Computed values

With r2SCAN on r2SCAN+rVV10 geometries, we obtain for a surface Zr atom (bonded to 6 O, and to Se of the adsorbate; 1.7 Å below the adsorbate-free surface's top heavy atom) beside reacted H2Se (split into HSe (on Zr) and H (on O)) on hydroxylated monoclinic ZrO2(-111), with 4.5 bridging OH per nm² (coverage 0.75 per nm²) (remark: other products may be lower) a ground-state partial charge on Zr from Bader analysis of 2.58 e and a net Bader charge of the core-ionized zirconium atom, core-hole charge included of 2.56 e.